Computed values

formula  space group  system  theory  remark  result
amorphous In-Ga-Zn oxide (In:Ga:Zn = 1:3:2)  -  O atom (of a hydroxyl; neighbours Ga at 1.95 Å (which has 4 O), Zn at 2.00 Å (5 O), Zn at 2.22 Å (4 O); H at 1.003 Å; 1.0 Å from the defect) at interstitial H (charge +1; as a hydroxyl; nearest metals Ga at 2.3 Å, Zn at 2.4 Å, Zn at 2.5 Å, Zn at 2.7 Å and Ga at 2.9 Å)  HSE06 ΔSCF on r2SCAN geometries  a learned potential made the glass; includes a lasting rearrangement of the glass; without the cell's charged background, about 0.2 eV higher per unit of positive charge  core-level O 1s binding-energy shift (relative to its element's mean in the defect-free film) 1.72 eV
O at an interstitial site in amorphous Ga-Zn oxide (Ga:Zn = 1:5 at. ratio)  -  averaged across sites  HISS  a learned potential made the glass; not checked against measurements; it may sooner change its charge at some sites; a lower hop is often missed  lowest single-hop barrier (charge -2, the spare oxide ion moves on) 0.91 eV
Al3Ni5  Cmmm, orthorhombic  nickel-site vacancy paired with nitrogen at an interstitial site, V_Ni on Wyckoff 4e, a < b  LAK + defect scattering theory  not checked against measurements  residual resistivity in the dilute limit (averaged over directions) 41.4 μΩ cm per at.%
unpassivated (010) face of β-Ga2O3  -  ordered monolayer of the phosphonic acid C12H27O3P (R-PO(OH)2 → RPO3H* + H*, R = dodecyl, H* on a surface anion), Γ = 2.91 molecules nm⁻², 2/cell  r2SCAN+rVV10 on rev-vdW-DF2 geometries  this kind of calculation missed its lab check; such changes were mostly too negative; protons moved, so the layer isn't quite the equation's product; includes a rearrangement of the surface  change in work function on coating (the step in the vacuum level, with no band bending) -0.84 eV
C  Fd-3m, cubic  hydrogen at an interstitial site paired with a carbon interstitial, net magnetization 1 μB (q = 0), 0 μB (q = -1)  DFT (r2SCAN)  such values missed their lab check  relaxation energy (charge 0, from the geometry of charge -1) 0.06 eV; Huang Rhys factor (charge 0, from the geometry of charge -1) 0.65; effective phonon energy (charge 0, along the 0/-1 configuration coordinate) 93 meV; relaxation energy (charge -1, from the geometry of charge 0) 0.06 eV; Huang Rhys factor (charge -1, from the geometry of charge 0) 0.64; effective phonon energy (charge -1, along the 0/-1 configuration coordinate) 92 meV
gaseous Ni(vtms)(CO)2  -  name: dicarbonyl(vinyltrimethylsilane)nickel  binary-encounter-Bethe (BEB) theory on G0W0 levels//ωB97X-D3(BJ)  not checked against measurements  total electron-impact ionization cross section at 70 eV 28.0 Å²; total electron-impact ionization cross section at 100 eV 27.9 Å²; total electron-impact ionization cross section at 200 eV 23.2 Å²; total electron-impact ionization cross section at 500 eV 14.4 Å²; total electron-impact ionization cross section at 1000 eV 8.95 Å²
Cu  Fm-3m, cubic  (111) cleavage through a layer of substitutional Al on Cu sites, 6.03 Al atoms/nm² (1 per 3 primitive surface cells), charge-neutral supercell, cleaved between atomic layers 2.06 Å apart  PBEsol on rescaled r2SCAN geometries  not checked against measurements  relaxed work of separation (both faces together) 3.03 J/m²
surface reaction SiBr2CH3* → CH3* + SiBr2* on the Si termination of HfSi(210) indexed with b < c < a  -  -  rev-vdW-DF2  this method missed its lab check  activation barrier from the adsorbed reactant 1.40 eV
interstitial-type O defect near the boundary of a SiO2 layer on Si3N4  -  host a-Si3N4, depth from interface 2: 1.4 Å, bonded neighbors: 2 Si at q = +2, 2 Si at q = -2  hybrid DFT (HSE06)  one site in one model; its depth differs with its charge  net spin moment (charge state -1) 1 μB; length of the O atom's shortest bond, to Si (charge state -1) 1.599 Å; intrinsic atomic orbital (IAO) charge of the O atom (charge state -1) -0.92 e; largest Hirshfeld spin of one atom, on N (charge state -1) 0.63 μB
the reaction Ni(CO)4* → Ni(CO)3* + CO* on Ni/Si-terminated NiSi(111) precovered with 6.9 CO per nm²  -  1.16 nm² cell  RPBE//rev-vdW-DF2  the surface itself rearranges; the layer rearranges into a higher form than its reference, and a lower one may exist; the reactant is unbound in this method, so this means little  activation barrier from the adsorbed reactant 1.59 eV
Si(100)-(2×1), with one H on each dimer atom, after adding 5.1 HF per nm²  -  one impact of a neutral 25 eV Ar atom, normally incident, aim offset 0.1 Å from the highest Si atom, line passing H (1.0 Å above the top) at 1.17 Å and H (0.5 Å above the top) at 1.29 Å, slab 0 K, depth origin at the host's highest atom, increasing downward, negative above  r2SCAN molecular dynamics  one trajectory, not a mean  distance from the projectile to its nearest atom (at 60.7 fs) 3.08 Å; distance from the projectile to its nearest atom (at 100.8 fs) 2.82 Å; distance from the projectile to its nearest atom (at 181.4 fs) 2.64 Å; distance from the projectile to its nearest atom (at 262.3 fs) 2.59 Å; distance from the projectile to its nearest atom (at 302.6 fs) 2.72 Å; distance from the projectile to its nearest atom (at 384 fs) 3.29 Å
lone W adatom on 1.5% biaxially compressed Ir(111)  -  -  RPBE  not checked against measurements  hopping diffusion barrier in the easiest direction 0.626 eV
3C-SiC  F-43m  Cr on Si's site, charge +1, 1 unpaired electron, no free-carrier scattering, 1e20 defects/cm³  r2SCAN + T-matrix and Boltzmann transport  this method missed its lab check on dopants that give free carriers; the defect's scattering is probably a little low; leaves out scattering by the defect's spin or reorientation; may not be converged in the phonon mesh  lattice thermal conductivity at 300 K (free paths limited by boundaries to 20 nm) 30.1 W/(m K); lattice thermal conductivity at 300 K (free paths limited by boundaries to 100 nm) 67.3 W/(m K); lattice thermal conductivity at 300 K (free paths limited by boundaries to 1000 nm) 129 W/(m K)
a-InGaZnO (In:Ga:Zn = 2:3:1)  -  O atom (of those within 4 Å) whose 1s level changes most at interstitial H (charge -1)  HSE06 ΔSCF on r2SCAN geometries  not checked against measurements; a learned potential made the glass; without the cell's charged background, about 0.2 eV higher per unit of positive charge; some sites aren't minima in HSE06; some sites include a lasting rearrangement of the glass; most sites probably have a lower form  core-level O 1s binding-energy shift (relative to its element's mean in the defect-free film, mean over the 3 sites where it's bonded to 1 In, 1 Ga and 1 Zn) -0.64 eV
cluster of 2 nickel atoms on hydroxylated monoclinic HfO2(-111) with 2.3 terminal OH per nm² and 2.3 bridging OH per nm²  -  lowest-energy structure found, unreacted with the surface  r2SCAN+rVV10  this method missed its lab check  binding energy per atom against isolated adatoms (positive if bound) 0.05 eV; energy to detach one atom as an isolated adatom 0.09 eV; energy per atom relative to the bulk metal 2.05 eV; binding energy per atom against free atoms (positive if bound) 2.80 eV
Si vacancy with added H near the interface of nitrided SiO2 on 4H-SiC(11-20)  -  d = 2.2 Å into 4H-SiC from interface 1  hybrid DFT (HSE06)  one site in one model; the passivant doesn't stay bonded at the defect; the defect moves or rebonds away from this site; its depth differs with its charge  net spin moment (charge state +2) 1 μB; length of the H atom's shortest bond, to N (charge state +2) 1.027 Å; intrinsic atomic orbital (IAO) charge of the H atom (charge state +2) 0.33 e; largest Hirshfeld spin of one atom, on C (charge state +2) 0.53 μB
one chlorine atom introduced into the amorphous Ti42C17N41 structure  -  average over structural realizations  DFT (r2SCAN)  not checked against measurements; a site's energy may be too low, if the glass itself settled; a most stable site has a host atom moved to another place, and a lower one may have been missed; a learned potential made the glass  zero-point correction to the solution energy at the most stable site (from Cl2 gas) 0.03 eV
Al(N(CH3)2)2Cl adsorbed on Al-terminated Ni2Al3(10-11)  -  -  rev-vdW-DF2  this method missed its lab check  adsorption energy (negative if bound) -3.38 eV; formation energy (against Al(s), CH4(g), NH3(g), HCl(g) and H2(g)) -1.20 eV
antiferrodistortive O3SrTi  -  rhenium replacing titanium, charge +1, spin 1, about C1 symmetry, nucleus: O with 1 Re at 1.91 Å, 1 Ti at 2.07 Å and 2 Sr at 2.71 to 2.72 Å, 1.91 Å from the atom with the most spin, mean of 2 alike  PBEsol on HSE06 geometries  some of the distortion may be the host's own; the sign means little, as η is near 1  quadrupole coupling eQVzz/h of ¹⁷O 1.70 MHz
V_S–NH complex near the a-HfO2/monolayer MoS2 interface  -  distance to interface 1 = 1.5 Å, in 1L-MoS2  HSE06+D3(BJ)  one site in one model; the passivant doesn't stay bonded at the defect; includes a wider rearrangement of the stack; this method missed its lab check  transition level above valence band of monolayer MoS2 (+2/+1) 0.19 eV; transition level above valence band of monolayer MoS2 (+1/0) 0.62 eV
polar orthorhombic (Pca21) ZrO2 with Lu on 6.25% of the cation sites and compensating vacancies on 1.56% of the O sites  -  clamped to the polar phase's (001) plane at 0% biaxial strain, in its own lowest orientation, one quasi-random Zr30Lu2O63 cell  r2SCAN+rVV10  -  mean Bader charge of Lu 2.21 e; mean Bader charge of Zr 2.69 e; mean Bader charge of O -1.35 e
surface-hydroxylated bixbyite-structured In2O3(111) bearing 3.4 bridge-bonded OH per nm²  -  surface O atom (bonded to In, and to Zr of the adsorbate; 0.6 Å above the adsorbate-free surface's top heavy atom) beside the adsorbed product of the step O-H* + ZrCp(NMe2)3 → O-Zr(C5H5)(NMe2)2* + HNMe2, at a coverage of 0.56/nm²  r2SCAN+rVV10  the product may have lower forms  bond length O-In 2.12 Å; bond length O-Zr (to the adsorbate) 1.85 Å
gas-phase reaction SiHBr3 + H2 → SiH2Br2 + HBr  -  -  transition-state theory with Eckart tunneling on ωB97M-V//ωB97X-D3(BJ)  this method missed its lab check on rates  log10 of the reaction probability per collision (100 °C, high-pressure limit) -34.6; log10 of the reaction probability per collision (200 °C, high-pressure limit) -27.9; log10 of the reaction probability per collision (300 °C, high-pressure limit) -23.5; log10 of the reaction probability per collision (400 °C, high-pressure limit) -20.4
hydroxylated α-Al2O3 substrate, (0001) face, bridging OH site density 15.3 nm⁻²  -  reaction O-WCl4* + H2O → O-WCl3(OH)* + HCl (co-reactant's ligand exchange; following O-H* + WCl5 → O-WCl4* + HCl; the grafted W is bonded to one O of the surface), surface supercell of 1.37 nm²  HSE06-D3(BJ)//r2SCAN+rVV10  not checked against measurements  adsorption energy before reaction (negative if bound) -0.59 eV; reaction energy (from the separated reactants to the separated products) 0.31 eV; reaction energy (from the separated reactants to the separated products, at the best site found) 0.23 eV; reaction energy (from the separated reactants to the adsorbed products, before desorption) -0.25 eV; desorption energy of the gaseous product 0.56 eV
InGaZnO4  P2/m  N on O's site next to a vacancy of In, Ga and Zn ordered in rows, charge +1, C1 symmetry, local vibrational mode: the 3rd highest of 3 found about its light atoms, mostly of atoms other than the defect's N  DFT (r2SCAN)  its lab check passed, but had no case like this; the defect has a further local mode, which wasn't calculated; may lie within the host's longitudinal optical band  isotope shift of the harmonic wavenumber (¹⁵N in place of ¹⁴N at the defect's N) -1.3 cm-1
Pd  Fm-3m  I migration by the interstitial mechanism, at the highest saddle for diffusion in three dimensions, I next to 8 Pd, host Pd displaced off the lattice sites  DFT (r2SCAN)  run without spin, though r2SCAN would give the crystal moments  vibrational energy ħω of I in the fixed host (lowest of three modes) 13 meV; vibrational energy ħω of I in the fixed host (middle of three modes) 19 meV; vibrational energy ħω of I in the fixed host (highest of three modes) 33 meV
a-InGaZnO (In:Ga:Zn = 2:1:3)  -  O atom (bonded to 2 In, 1 Ga and 1 Zn at 1.94 to 2.42 Å), sample 4, generated by quenching, no defect introduced  r2SCAN with semicore states  such values missed their lab check; a learned potential made the glass  quadrupole coupling C_Q of ¹⁷O 2.06 MHz
bare zinc-blende ZnS(110)  -  etch step HCl(g) → Cl (on 1 Zn) + H (on 1 S), with the surface's Zn-S parted (HCl splitting its H-Cl bond, starting over Zn and S), in-plane cell area of 1.22 nm²  r2SCAN+rVV10  not checked against measurements; a lower path may exist  activation barrier (from the adsorbed state) 0.64 eV; transition-state energy (relative to the separated reactants) 0.04 eV; reverse barrier 0.27 eV
cubic CdTe  -  rhenium replacing cadmium, chemical potentials referenced to the elemental phases  hybrid DFT (HSE06)  a hybrid suits this metal reservoir poorly; not checked against measurements  formation energy with Fermi level in mid gap 4.15 eV; most stable charge with Fermi level in mid gap 1 e; formation energy with Fermi level at valence band top (charge +2) 3.15 eV; formation energy with Fermi level at valence band top (charge +1) 3.36 eV; formation energy with Fermi level at valence band top (charge 0) 4.18 eV
otherwise H-covered Si(110)  -  reaction PH2* + H* → PH* + H2(g) (elimination from an adsorbed fragment; the group's H leaves with the other site's H) at two bonded surface atoms (Ge-PH2 and Ge-H), 1.25 nm² cell  HSE06-D3(BJ)//r2SCAN+rVV10  not checked against measurements  reaction energy (to the separated products, at the best site found) 1.64 eV
Si(OH)3–Si(SiH3)2GeH3 molecule in water  -  before reaction begins at the bond denoted by the dash  B3LYP-D4/C-PCM  -  Si-Si distance (bond to the leaving group) 2.332 Å
clean (10-10) face of AlN  -  reaction Ga(CH3)3(g) → Ga(CH3)2* + CH3* (dissociative adsorption; Ga(CH3)2 goes to the N atom and CH3 to the Al atom) at two top atoms that face each other across a trough (bare Al and bare N), surface supercell of 1.23 nm²  r2SCAN+rVV10  the saddle covers only a later part of the step; the saddle may be that of another motion  zero-point correction to the activation barrier (from the start of the path) -0.02 eV; zero-point correction to the transition-state energy (relative to the separated reactants) -0.02 eV